{"formula": "beta-tin nitride (0001)", "case": "film thickness 8.6 Å", "xc": "RPBE", "remark": "doubtful: it includes the strain energy of another functional's geometry", "surface energy [J/m2]": 1.32}
{"formula": "Mn3Fe4", "sg": "R-3m", "case": "(0001) surface, 5.6 Å film", "xc": "optB86b-vdW", "remark": "doubtful: it includes the strain energy of another functional's geometry", "surface energy [J/m2]": 2.61}
{"formula": "Li₂GaPTe (110)", "sg": "P4/mmm", "case": "film thickness 5.1 Å", "xc": "PBEsol", "remark": "doubtful: it includes the strain energy of another functional's geometry", "surface energy [J/m2]": 0.41}
{"formula": "ThRhGa (101̄0)", "sg": "P6̄2m", "case": "film thickness 12.3 Å", "xc": "PET-OMat-S (machine-learned potential)", "surface energy [J/m2]": 1.27}
{"formula": "monoclinic silver carbonate (001)", "case": "film thickness 14.8 Å", "xc": "PBE", "remark": "doubtful: it includes the strain energy of another functional's geometry", "surface energy [J/m2]": 0.34}
{"formula": "Co₃Pd₄ (100)", "sg": "C2/m", "case": "film thickness 5.2 Å", "xc": "LDA", "surface energy [J/m2]": 2.17}
{"formula": "sodium lanthanum titanate (100)", "sg": "I4̄2m", "case": "film thickness 10.9 Å", "xc": "PET-MAD-S 1.6 (machine-learned potential)", "surface energy [J/m2]": 1.13}
{"formula": "δ-NbNi₃ (100)", "case": "film thickness 4.2 Å", "xc": "PET-MAD-S 1.6 (machine-learned potential)", "surface energy [J/m2]": 2.43}
{"formula": "Ru3Co2NiAl6", "sg": "P-3m1", "case": "(10-10) surface, 10.7 Å film", "xc": "SevenNet-0 (machine-learned potential)", "surface energy [J/m2]": 2.45}
{"formula": "M'-YTaO4", "sg": "P2/c", "case": "(010) surface, 16.6 Å film", "xc": "r2SCAN+D3(BJ)", "surface energy [J/m2]": 1.02}
{"formula": "AlNbN₂ (112̄0)", "sg": "R3̄m", "case": "film thickness 4.3 Å", "xc": "PBE", "remark": "doubtful: it includes the strain energy of another functional's geometry", "surface energy [J/m2]": 2.64}
{"formula": "tin dioxide (101̄0)", "sg": "P3₁21", "case": "film thickness 10.6 Å", "xc": "RPBE", "remark": "doubtful: it includes the strain energy of another functional's geometry", "surface energy [J/m2]": 0.21}
{"formula": "W₂Mo (010)", "sg": "Cmmm", "case": "film thickness 14.3 Å", "xc": "PBE", "surface energy [J/m2]": 3.65}
{"formula": "Ga₃PAsSb (112̄0)", "sg": "P3m1", "case": "film thickness 6.1 Å", "xc": "BLYP", "remark": "doubtful: it includes the strain energy of another functional's geometry", "surface energy [J/m2]": 0.36}
{"formula": "yttrium niobate (100)", "sg": "P2₁", "case": "film thickness 10.4 Å", "xc": "PBEsol", "remark": "doubtful: it includes the strain energy of another functional's geometry", "surface energy [J/m2]": 1.04}
{"formula": "tetragonal zirconia (100)", "case": "film thickness 3.6 Å", "xc": "RPBE", "remark": "doubtful: it includes the strain energy of another functional's geometry", "surface energy [J/m2]": 0.68, "experiment": "ZrO2 (tetragonal, P42/nmc): mean surface energy = 0.9 J/m² (nanostructure, surface enthalpy, nanocrystalline samples, area from XRD crystallite size, oxide melt solution calorimetry)"}